Computed values

Within PBEsol, the neutral point defect V<sub>Mg</sub> (next to 2 La, 10 Mg and 2 Sc) in La1 Mg6 Sc1 (P4/mmm, #123) (32-atom cell) is found to have an electronic DOS in a window of about ±0.4 eV centered on the Fermi energy of 0.638 states/eV per atom. a (010)-oriented Mn1 Pt5 surface (Cmmm, #65) (11.7 Å film) was studied in r2SCAN, where its electron work function equals 5.5 eV. A neutral In-on-Pd antisite (site 1 of 2) in Pd3Au12In (P4/mmm) (32-atom cell) was studied in HSE06, where its electronic DOS in a window of about ±0.4 eV centered on the Fermi energy equals 0.285 states/eV per atom. Within HSE12s, a neutral Mg vacancy in CaMg4Sn3 (P4/mmm) (32-atom cell) is found to have an electronic DOS in a window of about ±0.4 eV centered on the Fermi energy of 0.195 states/eV per atom. The point defect Fe<sub>Pd</sub> in Ge1 Pd1 Ti1 (P-62m, #189) (1 in 9) was studied in PBEsol, where its substitution energy E<sub>sub</sub> equals 0.5 eV. The neutral point defect V<sub>Si</sub> (site 1 of 4) in Ge1 N8 Si4 Sn1 (Pm, #6) (28-atom cell, from the pure elements) was studied in PBEsol (remark: doubtful: the cell, or its vacuum, may be too small for this result), where its E<sub>f</sub> equals 9.5 eV. Within r2SCAN+rVV10, a (101)-oriented B2 Co1 Cr2 surface (P4/mbm, #127) (9.1 Å film) is found to have a net magnetization of 1.0 μB/atom. Nb substituting for Mo in V3Mo (Fm-3m) (1 in 8) was studied in r2SCAN, where its substitution energy E<sub>sub</sub> equals 0.5 eV. The neutral point defect V<sub>Ga</sub> (site 1 of 2) in Al4 Ga2 In1 N7 (R3m, #160) (42-atom cell) was studied in HSEsol, where its computed energy gap between occupied and unoccupied states equals 0.735 eV, its net spin magnetisation per cell equals 3 μB and its maximum site-projected spin moment equals 0.526 μB. La2GaAl2Si3 (Pm) was studied in PET-MAD-S 1.6 (machine-learned potential), where its formation energy per atom equals -0.5 eV/atom. La1 P1 S1 Zn1 (R-3m, #166) was studied in HISS, where its computed E<sub>g</sub> (direct) equals 1.234 eV and its direction-averaged hole mass m<sub>h</sub> (harmonic mean) equals 0.420 m_e. Within PBEsol, As substituting for Si in Y3Ag3Si2Ge (P31m) (1 in 6) is found to have an electronic DOS in a window of about ±0.4 eV centered on the Fermi energy of 0.222 states/eV per atom. Hf2 O9 Pb3 Sn1 (P3m1, #156) was studied in r2SCAN+rVV10, where its computed widest DOS gap near the Fermi level E<sub>F</sub> equals 3.477 eV and its computed energy gap between occupied and unoccupied states equals 3.477 eV. The neutral point defect Te<sub>i</sub> in Na6 O1 Te2 (P-3m1, #164) (27-atom cell, from the pure elements) was studied in PET-OMat-S (machine-learned potential), where its E<sub>f</sub> equals 1.0 eV. Within TM, the point defect Ti<sub>Nb</sub> in Al1 Nb1 O5 Sr1 (C2/c, #15) (1 in 4) (remark: doubtful: it includes the strain energy of another functional's geometry) is found to have a substitution energy E<sub>sub</sub> of 1.6 eV. a (110)-oriented Ag2 Cd1 S2 Se2 Si1 surface (Fmm2, #42) (14.1 Å film) was studied in optPBE-vdW, where its EA equals 5.3 eV.